compound & space group & method & result \\
\hline
NiCo$_{6}$Ge & P$\bar{6}$m2, hexagonal & LDA & density of states N(E) averaged over approximately E$_{F}$ ± 0.2 eV 1.236 states/eV per atom; spin polarization P close to the Fermi level -61.00 %; polycrystalline shear modulus in the Voigt-Reuss-Hill approximation 95.91 GPa; Young's modulus (Voigt–Reuss–Hill average) 255.4 GPa; elastic tensor component C$_{11}$ 387.7 GPa; elastic tensor component C$_{12}$ 212.0 GPa \\
MnCo$_{2}$Ga$_{3}$ & P4/mmm, tetragonal & GGA-PBEsol & M$_{orb}$ for the most magnetic atomic species 0.027 Bohr magnetons; polycrystalline Poisson's ratio ν (Hill average) 0.304; aggregate compressional wave velocity V$_{P}$ 5.617 km s⁻¹; transverse elastic wave velocity in the polycrystal 2.982 km s⁻¹; Debye temperature from elastic wave velocities 434.7 K \\